{"formula": "amorphous In-Ga-Zn-O (In:Ga:Zn = 1:1:2)", "case": "O atom (neighbours Zn at 1.97 Å (which has 4 O), Zn at 2.07 Å (5 O), In at 2.13 Å (6 O), In at 2.29 Å (6 O)), quenched structure 8, no defects, broadening of 1 eV, energy axis shifted so the ZnO peak matches experiment", "xc": "LAK with a full core hole on r2SCAN geometries", "remark": "not checked against measurements; a learned potential made the glass", "X-ray absorption cross-section σ at O K-edge peak 1 of 3 [Mb]": 1.12, "O K-edge XAS intensity at the top of peak 2 of 3 (as a cross section) [Mb]": 0.76, "O K-edge NEXAFS cross section at the 3rd of 3 maxima [Mb]": 0.39}